Simulation summary

| Formula | Symmetry | Case | Theory | Polycrystalline shear wave velocity [km/s] | Debye temperature derived from elastic moduli [K] | measured |
|---|---|---|---|---|---|---|
| Cu2HgSiTe4 | Aem2 | - | DFT-LDA | 1.886 | 209.4 | - |
| hcp Al | P63/mmc | started as hcp | PBE+D3(BJ)-ATM | 2.995 | 398.7 | Al (Fm-3m): transverse speed of sound = 3.04 km/s (298 K); Al (fcc, Fm-3m): Debye temperature = 390 K (calorimetric, approximate) |